DFT results

* C1 Co1 O6 W1 (space group Pc): r2SCAN+U+rVV10 formation energy from the elements -1.7 eV atom⁻¹
* manganese lead arsenide Mn2PbAs (space group P-3m1): r2SCAN formation energy from the elements -0.2 eV atom⁻¹
* B4 C2 O12 Sb2 (space group P1): r2SCAN+rVV10 formation energy from the elements -1.9 eV atom⁻¹
* La2BiS5 (space group P21): r2SCAN+rVV10 formation energy from the elements -1.7 eV atom⁻¹
* manganese gallium tin silicide Mn2Ga2Sn3Si2 (space group I4/mmm): r2SCAN formation energy from the elements 0.0 eV atom⁻¹
* yttrium scandium telluride YScTe3 (space group P2/c): r2SCAN+rVV10 formation energy from the elements -1.6 eV atom⁻¹
* Sb3 Te7 (space group P-3m1): r2SCAN+rVV10 formation energy from the elements -0.1 eV atom⁻¹
* Nb1 O4 Si1 (space group P1): r2SCAN formation energy from the elements -2.9 eV atom⁻¹
* Pd2VO6 (space group P42/mnm): r2SCAN formation energy from the elements -1.2 eV atom⁻¹
* zirconium osmium telluride ZrOsTe (space group F-43m): r2SCAN formation energy from the elements -0.6 eV atom⁻¹
* ordered Sr0.5Ca0.5O (space group R-3m), NM calculation: r2SCAN formation energy from the elements -3.1 eV atom⁻¹
* strontium manganese tungsten oxide SrMnWO6 (space group Pna21): r2SCAN+U formation energy from the elements -2.4 eV atom⁻¹